Relaxed structures from a DFT study of the reaction SiCl2* → SiCl* + Cl* on Ni/Si-terminated NiSi(111) precovered with 3.5 Cl per nm²

They can include metastable forms and reference structures, such as a clean host or a free molecule. Learned potentials proposed many of the starting structures, and made any amorphous part.

A slab (Cl4Ni42Si48), relaxed in rev-vdW-DF2 with the first 51 atoms held:
94
Lattice="12.2077 0 0 -3.6401 9.4845 0 0 0 25" pbc="T T F"
Si 10.925 0.632 6
Si 5.643 3.794 6
Si 0.36 6.955 6
Ni 10.224 2.833 6.214
Ni 4.942 5.995 6.214
Ni -0.341 9.156 6.214
Si 5.426 0.475 6.349
Si 0.144 3.637 6.349
Si 7.069 6.798 6.349
Si 1.746 1.488 6.425
Si 8.671 4.65 6.425
Si 3.389 7.811 6.425
Ni 3.874 2.291 6.56
Ni -1.409 5.453 6.56
Ni 5.516 8.614 6.56
Si 8.455 1.331 6.774
Si 3.172 4.492 6.774
Si -2.11 7.654 6.774
Ni 6.365 2.25 7.511
Ni 1.083 5.412 7.511
Ni 8.008 8.573 7.511
Ni -0.119 1.743 7.78
Ni 6.806 4.905 7.78
Ni 1.523 8.066 7.78
Si 9.998 2.662 8.517
Si 4.716 5.824 8.517
Si -0.567 8.985 8.517
Ni 2.372 1.702 8.731
Ni 9.297 4.863 8.731
Ni 4.015 8.025 8.731
Si 6.102 0.357 8.942
Si 4.499 2.505 8.866
Si 0.82 3.518 8.942
Si -0.783 5.667 8.866
Si 7.745 6.68 8.942
Si 6.142 8.828 8.866
Ni 8.229 1.16 9.077
Ni 2.947 4.321 9.077
Ni -2.336 7.483 9.077
Si 0.603 0.2 9.291
Si 7.528 3.361 9.291
Si 2.246 6.522 9.291
Ni 10.721 1.119 10.028
Ni 5.438 4.28 10.028
Ni 0.156 7.441 10.028
Ni 4.236 0.612 10.296
Ni -1.046 3.773 10.296
Ni 5.879 6.934 10.296
Si 2.147 1.531 11.033
Si 9.072 4.692 11.033
Si 3.789 7.854 11.033
Ni 1.428 3.733 11.247
Ni 6.712 0.57 11.253
Ni 8.338 6.892 11.281
Si 8.861 1.359 11.429
Si 3.582 4.519 11.416
Si -1.708 7.673 11.424
Si 6.799 8.714 11.437
Si 5.176 2.386 11.465
Ni 7.324 3.149 11.544
Si -0.113 5.55 11.461
Ni 0.392 0.005 11.574
Ni 2.034 6.329 11.571
Si -0.307 2.221 11.759
Si 6.594 5.364 11.777
Si 1.335 8.541 11.766
Ni 4.463 6.311 12.61
Ni -0.785 9.463 12.592
Ni 9.735 3.086 12.736
Ni 3.286 2.611 12.824
Ni -2.009 5.765 12.83
Ni 4.93 8.97 12.842
Si 1.268 3.442 13.646
Ni 7.417 8.797 13.632
Si 6.542 0.264 13.656
Ni 5.76 2.53 13.676
Ni 0.459 5.681 13.667
Si 8.163 6.551 13.664
Ni -0.449 1.837 13.924
Si 7.813 3.464 13.852
Si 2.565 6.417 13.944
Ni 1.13 8.192 13.936
Si 0.953 0.021 13.952
Si 4.17 4.36 13.999
Ni 6.32 5.097 13.961
Si -1.063 7.525 13.996
Si 9.594 1.09 14.126
Si 4.18 0.974 14.249
Si -1.092 4.129 14.272
Si 5.777 7.348 14.257
Cl 8.955 1.278 16.129
Cl 3.666 1.001 16.276
Cl -1.479 4.287 16.312
Cl 5.299 7.235 16.287
